Within r²SCAN, rhombohedral Os2Fe7Y3 (R-3m) is found to have a maximum atomic magnetic moment μ_max of 2.79 Bohr magnetons, a μ0M of 0.00 T, an unsigned degree of spin polarisation at EF of 0.00 % and an energy advantage of parallel spin alignment over the best alternative arrangement of -84 meV per magnetic atom. the monoclinic GaBiCl6 (010) surface (Cm) was studied in r2SCAN+rVV10, where its surface formation energy equals 0.1 J m-2.